DFT results

Formula & Symmetry & Case & Theory & Remark & Result & experiment \\
\hline
Ca6SiGeO2 & Imm2 & - & vdW-DF3-opt1 & - & energy of mixing from Ca3SiO and Ca3GeO in the Imma structure 0.111 meV/atom & - \\
AuAs & Cmcm & - & PBEsol & - & density of states within about 0.2 eV of the Fermi level 0.361 states/eV per atom; mean Fermi velocity 6.535 10⁵ m/s; Drude plasma energy (mean over directions) 5.172 eV; resistivity times mean free path, ρλ (mean over directions) 15.76 10⁻¹⁶ Ω m² & - \\
HfAlB4 & P6/mmm & 1 + 1 superlattice & r²SCAN & - & resistivity at 300 K 11.0 μΩ cm & - \\
CuBC4N4 & P-43m & under uniaxial strain of -1.5% in the [001] direction & EV93 & - & mean electronic relative permittivity 3.177; long-wavelength refractive index (mean over directions) 1.782; birefringence (extraordinary less ordinary index) -0.017 & - \\
LiAg2Al3O6 & C2/m & - & r²SCAN & - & mean electron mass 0.61 electron masses & - \\
Mg6LaSc & P4/mmm & - & TPSS & - & calculated band gap 0.00 eV & - \\
In4SbPBi2 & I-4 & - & BLYP & - & calculated band gap 0.00 eV & - \\
In2Al3PAs4 & I-4m2 & at 4 GPa & PBEsol & - & calculated smallest direct gap 1.088 eV & - \\
PdTeO3 & P21/m & -1% biaxial strain in the (001) plane & DD-r2SCANH & - & calculated smallest direct gap 2.533 eV & - \\
KCu3SSe & P3m1 & - & LDA & - & volume 22.0 Å³ per atom & - \\
RbMgBi & P4/nmm & - & PBEsol & - & lowest optical phonon at the zone centre (negative if imaginary) 52.04 cm⁻¹; mean lattice thermal conductivity at 300 K 2.430 W/(m K); lattice thermal conductivity across the c axis at 300 K 3.175 W/(m K); lattice thermal conductivity along the c axis at 300 K 0.940 W/(m K); mean lattice thermal conductivity at 300 K with a single isotope of each element 2.493 W/(m K) & - \\
RbLi2BiBrCl5 & P1 & - & PBEsol & doubtful & hole mass (harmonic mean over directions) 2.244 m_e & - \\
SrPbCdO2ICl & Cm & - & optB88-vdW & doubtful: it includes the strain energy of another functional's geometry & energy of formation -1.83 eV per atom & - \\
ScHf3Zr2 & P-62m & - & PBEsol & - & energy of formation -0.02 eV per atom & - \\
ordered Ga0.5Al0.5Sb & P2/m & - & PET-OMAD-S (machine-learned potential) & without LO-TO splitting & top optical phonon 369 cm⁻¹ & - \\
ordered Ba2Mg0.5Zn0.5 & P4/mmm & - & HISS & - & density of states within about 0.2 eV of the Fermi level 0.946 states/eV per atom; shear modulus (Hill average) 9.54 GPa; Young's modulus (Hill average) 23.04 GPa; elastic constant C11 29.46 GPa; elastic constant C12 4.40 GPa; elastic constant C13 7.39 GPa & - \\
alpha-PbO2-type SnO2 & Pbcn & +1.8% shear strain between [010] and [100] & rigid-ion Morse (force field) & - & energy relative to the unstrained cell 1.635 meV/atom; shear stress 2.437 GPa & - \\
SrGaAlTe2S2 & Pnc2 & - & optB88-vdW & - & energy of formation -1.17 eV per atom & - \\
Sc2Au2SnGe & P-4m2 & - & r²SCAN & - & volume 21.4 Å³ per atom & - \\
ZrTiSe2Te2 & P3m1 & under uniaxial strain of +1% in the [11-20] direction & HSE06+D3(BJ) & - & density of states within about 0.2 eV of the Fermi level 0.195 states/eV per atom; energy relative to the unstrained cell 0.778 meV/atom; uniaxial stress, positive in tension 0.930 GPa & - \\
GaAl2Sb3 & I-4m2 & at 1 GPa & PBEsol+D3 & - & calculated smallest direct gap 0.879 eV & - \\
BaAl2O4 & C2 & - & PBEsol & - & calculated band gap 3.96 eV & BaAl2O4 (P63): band gap = 5.8 eV (approximate) \\
SnGe4 & R3m & - & AM05 & doubtful: it includes the strain energy of another functional's geometry & energy of formation 0.04 eV per atom & - \\
kesterite Cu2ZnSnS4 & - & (001)-plane biaxial strain: +3.6%, cell clamped out of plane & LDA & - & energy relative to the unstrained cell 25.35 meV/atom; mean in-plane stress, positive in tension 5.697 GPa & - \\